Computed values

crystal  space group  case  functional  remark  result  observed
Cd2HgSe3  P3m1  -  DFT (PBEsol)  doubtful: the k-mesh, or the interpolation on it, may be too coarse  arithmetic mean of the Voigt and Reuss shear moduli 13.67 GPa; E_VRH 37.70 GPa; second-order elastic constant C11 74.20 GPa; second-order elastic constant C12 44.57 GPa; ν (Hill average) 0.379; longitudinal acoustic velocity (polycrystalline average) 3.292 km s⁻¹  -
C14 HfAl2  P63/mmc  neutral Hf vacancy, 36-atom cell  r2SCAN meta-GGA  -  average outward displacement of the defect's nearest neighbors 0.013 Å; greatest distance moved by any host atom 0.075 Å  -
4H-SiC  -  Sb replacing Si (site 2 of 2), 1 out of 16  DFT (PBEsol)  -  lattice parameter a 3.117 Å; lattice parameter c 10.17 Å; average of the 4 shortest interatomic distances from the doping site 2.060 Å; relative change in volume per atom 2.808 %  -
B1 AgCl  -  (001) face, t_film = 16.3 Å  DFT (PBEsol)  -  ionization energy 5.36 eV  AgCl (Fm-3m): ionisation energy = 7.55 eV (UPS)
InGa2Al2As5  R3m, #160  (11-20) face, t_film = 8.1 Å  DFT (PBEsol)  -  mean nearest-neighbour (NN) spacing 2.458 Å; vertical distance between the film's topmost and bottommost nuclei 7.155 Å; min. internuclear distance 2.426 Å  -
YSc2InN4  I4/mmm, #139  O replacing N (next to 1 In, 4 Sc and 1 Y), 1 out of 16  DFT (PBEsol)  -  lattice parameter a 4.635 Å; lattice parameter c 9.215 Å; average of the 6 shortest interatomic distances from the doping site 2.357 Å; relative change in volume per atom -0.237 %  -
Pb2HfTiO6  I4/m  -  DFT-LDA  -  E_form -2.80 eV per atom  -
Bi3SbSeTe5  -  neutral Te vacancy (site 5 of 5) in a sheet, 20-atom simulation cell  WC  doubtful  ionization energy 5.01 eV  -
ReSi  P213, #198  (001) face, t_film = 9.5 Å  r²SCAN+rVV10  -  electron work function 4.61 eV  -
ordered WSe0.5Te1.5  Pm, #6  -  PBE+D3(BJ)  -  density of states within about 0.4 eV of the Fermi energy 0.292 states/eV per atom  -
Cs2SiF6  Fm-3m, #225  neutral F vacancy, 36-atom simulation cell  WC  -  net spin magnetization integrated over the cell 1 μ_B; highest spin magnetic moment among all atomic sites 0.526 μ_B  -
CSi3  C2/m, #12  -  r2SCAN meta-GGA  -  D_calc 2.662 g/cm³; mean nearest-neighbour (NN) spacing 1.963 Å; lattice parameter a 11.61 Å; unit-cell edge length b 3.420 Å; lattice parameter c 6.151 Å; angle between the a and c axes of the conventional cell 100.3 °  -
Td-WTe2  -  neutral W vacancy (site 1 of 2), 24-atom simulation cell  PBE+D3(BJ)  -  average outward displacement of the defect's nearest neighbors 0.044 Å; greatest distance moved by any host atom 0.929 Å  -
CdCu3O4  P3m1, #156  -  HSE06 hybrid DFT  -  highest spin magnetic moment among all atomic sites 0.787 μ_B  -
ordered Zr0.5Ti0.5Si2  Amm2, #38  -  r²SCAN+SOC  -  density of states within about 0.4 eV of the Fermi energy 0.260 states/eV per atom  -
scheelite-type CaSeO4  -  neutral Se vacancy, 24-atom supercell, referenced to the pure elements  DFT (PBEsol)  -  E_f 6.29 eV  -